formula	space group	theory	formation energy [eV/atom]
C16H8Fe3N2O8S2	P-1	r2SCAN+rVV10	-0.4
LiAg2IrF8	P2/m	r2SCAN+rVV10	-1.8
La4Ni2Ag	Cmcm	r2SCAN meta-GGA	-0.2
Nb4OTe9I4	C2/c	r2SCAN+rVV10	-0.7
BaRh2Bi2	Fddd	r2SCAN+rVV10	-0.5
C54 TiGe2	Fddd	r2SCAN meta-GGA	-0.4
Sr5SnTe6	C2/m	r2SCAN+rVV10	-1.7
YMn6AlGe5	P-6m2	r2SCAN meta-GGA	-0.3
Sr2La3PaN6	C2/m	r2SCAN meta-GGA	-1.5
Ti2IrPdCu2In2	P-4m2	r2SCAN meta-GGA	-0.4
Zr6NiPb2	P-62m	r2SCAN meta-GGA	-0.3
Na2CaUS4	I-4m2	r2SCAN meta-GGA	-1.9
Mn2Pd8S	Immm	r2SCAN meta-GGA	-0.3
Cs2BaU2O7	I4/mmm	r2SCAN+U	-3.2
YPd3Sb2	C2/m	r2SCAN meta-GGA	-0.8
Cu14ZnAs	Amm2	r2SCAN meta-GGA	0.0